Simulation summary

Ta4N5 (#87), migration of the Bi interstitial
functional: PBEsol on r2SCAN geometries
remark: not checked against measurements
energy of the true interstitial relative to the lowest-energy configuration, in which it occupies a host site: 0.66 eV